Calculated properties

4H-SiC (P63mc), Mn on Si's site, 4H polytype, charge +1, spin 1, on the hexagonal site of Si, about C3v symmetry, nucleus: C with 4 Si at 1.88 to 1.90 Å, 4.73 Å from the atom with the most spin, mean of 3 alike / DD-PBE0 on HSE06 geometries (remark: may be spin-contaminated) / isotropic ¹³C hyperfine coupling a: -0.18 MHz / axial ¹³C hyperfine coupling b (A∥ = a + 2b): -0.22 MHz / net spin on the atom (in its Voronoi cell): -0.007 electrons